Calculated properties

compound, symmetry, case, method, remark, electronic DOS in a window of about ±0.4 eV centered on the Fermi energy [states/eV per atom]
TiPtSe2Te2, Pm, "S substituting for Se (next to 1 Pt and 2 Ti), 1 in 8", r²SCAN+D3(BJ), -, 0.256
zinc silver antimonide ZnAg5Sb2, "C2, no. 5", far pair, LAK, -, 0.272
SnHfSe3Te, "P3m1, no. 156", "Cl incorporated on the Se sublattice (ClSe) (site 1 of 3), 16.7% Cl", LDA (VWN), -, 0.293
WSiC2, "P3m1, no. 156", -, WC, -, 0.389
TiNbC2, R-3m, "Mo substituting for Ti, 1 in 7", WC, -, 0.339
TiHfCSi, "Pm, no. 6", "Ga incorporated on the Si sublattice (GaSi) (6-fold site), 1 in 8", r²SCAN+SOC, -, 0.393
tungsten gallium nitride W3GaN, "Pm-3m, no. 221", -, PW91, -, 0.453
titanium niobium boride TiNbB2, "Amm2, no. 38", "Mo incorporated on the Nb sublattice (MoNb), 1 in 7", DFT-PBEsol, doubtful: it relaxed to a cell whose proportions differ from the given one's by over 8%, 0.384